First-principles data

r2SCAN meta-GGA run on Ba₂AlGe₃ [Fmmm] finished: bare conduction-electron plasma energy Ep = 3.58 eV, lowest bare plasma energy over all polarisations = 1.96 eV, position of the lowest plasmon resonance = 11.38 eV, opaque-surface solar absorptance α_sol = 51 %, VLT (10 nm film) = 32 %, spectral width of the indefinite-permittivity range = 0.00 eV
r2SCAN+rVV10 run on Cd₅GeBr₁₂ [C2/m] finished: conduction-band mass along the layers = 0.39 mₑ, electron density-of-states effective mass = 0.41 mₑ, effective DOS Nc (T = 300 K) = 6.6e+18 cm^-3, splitting between the lowest and second-lowest conduction bands = 0.67 eV, effective mass (holes) = 3.5 mₑ, hole effective mass parallel to the layers = 3.2 mₑ
r2SCAN+U run on Bi4Mn3ScO12 [C2] finished: C46 = 1.6 GPa
r2SCAN meta-GGA run on Ba2Pd4ZnSb3 [P-4m2] finished: ρλ product along the least favorable axis = 38.8 ×10⁻¹⁶ Ω m²
r2SCAN meta-GGA run on YZnAlGe2 [P3m1] finished: ε1 at 633 nm = 9.9, imaginary relative permittivity (2nk) at 633 nm = 16
r2SCAN+rVV10 run on La₆RuIr₂Cl₃ [C2/m] finished: number of 5d electrons per iridium atom in filled states = 8.0, barycentre of the filled part of the Ir 5d band referenced to the Fermi energy = -2.74 eV, number of 3p electrons per chlorine atom in filled states = 5.4, barycentre of the filled part of the Cl 3p band referenced to the Fermi energy = -6.12 eV
r2SCAN meta-GGA run on La₂CuSi₃ [Imm2] finished: formation energy from the elements = -0.8 eV atom⁻¹
r2SCAN meta-GGA run on Y₄AgAu₂ [R3̄m] finished: density of states at the Fermi energy = 0.84 per eV per atom
r2SCAN+U run on Ni₂P₅O₁₆ [P2/c] finished: mean Bader effective charge QB of Ni = 1.65 e, mean Bader effective charge QB of P = 3.88 e, mean Bader effective charge QB of O = -1.42 e
r2SCAN+rVV10 run on CsRbPbS₂ [C2/m] finished: electron effective mass = 0.60 mₑ
r2SCAN+rVV10 shifted to the HSE06 gap run on Cs₂TcICl₅ [I4mm] finished: refractive index at 589 nm (E ⊥ c) = 2.03, index of refraction for c-polarized light (589 nm) = 2.21
HSE06 hybrid DFT run on LaHoH₂I₄ [P6̄m2] (remark: 4f levels left out) finished: computed Eg = 3.5 eV
r2SCAN meta-GGA run on RbPb2IO6 [P21/c] finished: zz component of the I electric-field-gradient tensor in its principal axis system = 7.55 ×10²¹ V/m², asymmetry parameter of the electric field gradient at I = 0.47, I NQCC (absolute value) = 126 MHz, highest zero-field quadrupole resonance frequency of the I nuclei = 36.2 MHz
r2SCAN+rVV10 shifted to the HSE06 gap run on Bi₂ZnTiO₆ [P4mm] finished: refractive index at 589 nm (E ⊥ c) = 2.41, index of refraction for c-polarized light (589 nm) = 2.30
r2SCAN meta-GGA run on CaIrZnIn [C2/m] finished: average atomic basin volume of calcium from Bader analysis = 14.3 Å^3, average atomic basin volume of iridium from Bader analysis = 27.4 Å^3, average atomic basin volume of zinc from Bader analysis = 18.3 Å^3, average atomic basin volume of indium from Bader analysis = 23.6 Å^3
r2SCAN+U run on AcFePoO₆ [P3̄1c] finished: electron effective mass = 0.84 mₑ